Simulation summary

[G0W0@r2SCAN (with r2SCAN's spin-orbit coupling added)] TlSe-type TlInS2 [I4/mcm]: computed direct bandgap Eg,dir (G0W0 with SOC) = 1.66 eV, computed ΔEg (direct minus fundamental, SOC-corrected G0W0) = 0.00 eV
[G0W0@r2SCAN (with r2SCAN's spin-orbit coupling added)] BiTeI (bismuth tellurium iodide) [P3m1]: computed direct bandgap Eg,dir (G0W0 with SOC) = 0.75 eV, computed ΔEg (direct minus fundamental, SOC-corrected G0W0) = 0.02 eV
[G0W0@r2SCAN (with r2SCAN's spin-orbit coupling added)] RbF·H₂O [Pnma]: computed direct bandgap Eg,dir (G0W0 with SOC) = 10.00 eV, computed ΔEg (direct minus fundamental, SOC-corrected G0W0) = 0.02 eV
[G0W0@r2SCAN (with r2SCAN's spin-orbit coupling added)] RbK₄I₄Br [I4/m]: computed direct bandgap Eg,dir (G0W0 with SOC) = 6.28 eV, computed ΔEg (direct minus fundamental, SOC-corrected G0W0) = 0.00 eV